Simulation summary

| Compound | Symmetry | Method | Result |
|---|---|---|---|
| B2 H4 O6 Sr1 | C2/c, monoclinic | DFT-HSE06 | calculated least direct gap 7.40 eV; calculated band gap with spin-orbit coupling 7.23 eV |
| C14H12Br2O2 | C2/c | DFT-HSE06 | calculated least direct gap 4.87 eV; calculated band gap with spin-orbit coupling 4.86 eV |
| As2 Mg1 Rb2 Yb1 | P-4m2, tetragonal | DFT-HSE06 | calculated least direct gap 1.26 eV; calculated band gap with spin-orbit coupling 0.72 eV; calculated least direct gap with spin-orbit coupling 0.77 eV |
| Ge2 Hg1 Np1 O8 | C2/m, monoclinic | DFT-HSE06 | calculated least direct gap 2.99 eV |
| Mo4 Na4 O16 U1 | I41/a, tetragonal | DFT-HSE06 | calculated least direct gap 3.02 eV |
| Br1 H2 Np1 | R-3m, rhombohedral | DFT-HSE06 | calculated least direct gap 2.75 eV |
| Ca3Al2As4 | C2/c | DFT-HSE06 | calculated least direct gap 1.73 eV; calculated band gap with spin-orbit coupling 1.71 eV |
| Fr2NaEuF6 | Fm-3m | DFT-HSE06 | calculated least direct gap 5.19 eV |
| C8H15NO2 | P-1, triclinic | DFT-HSE06 | calculated least direct gap 6.80 eV; calculated band gap with spin-orbit coupling 6.75 eV |
| Rb2Mn(SO4)2·6H2O | P21/c | DFT-HSE06 | calculated least direct gap 5.33 eV |
| Cl2 Yb1 | Pbca, orthorhombic | DFT-HSE06 | calculated least direct gap 3.53 eV; calculated band gap with spin-orbit coupling 2.91 eV; calculated least direct gap with spin-orbit coupling 2.91 eV |
| MnWMoO6 | Pc | DFT-HSE06 | calculated least direct gap 1.37 eV |
| Ga1 O6 Pt1 Ta1 | P42nm, tetragonal | DFT-HSE06 | calculated least direct gap 3.05 eV; calculated band gap with spin-orbit coupling 2.85 eV; calculated least direct gap with spin-orbit coupling 3.09 eV |
| Al2 B12 H12 | Fm-3, cubic | DFT-r2SCAN | calculated least direct gap 3.73 eV |
| Br8 Fe2 K1 Mn1 | P1, triclinic | DFT-HSE06 | calculated least direct gap 1.48 eV |
| Br3 Sc2 | C2/m, monoclinic | DFT-HSE06 | calculated least direct gap 1.26 eV; calculated band gap with spin-orbit coupling 1.09 eV |